Simulation summary

[r2SCAN] Sn2SiGe2 (space group R3m), at 6 GPa: volume = 25 Å³ per atom
[r2SCAN] cubic perovskite strontium ferrate(IV): lowest optical phonon at the zone centre (negative if imaginary) = 168.9 cm⁻¹
[vdW-DF-cx] ZrScFePd (space group I4/mmm) (remark: doubtful: it includes the strain energy of another functional's geometry): energy of mixing from Zr2FePd and Sc2FePd in the P4/mmm structure = -5.988 meV/atom
[r2SCAN] In6NP4As (space group R3), (0001) biaxial strain, ε = -1% (remark: without LO-TO splitting): highest zone-center phonon frequency = 470 cm⁻¹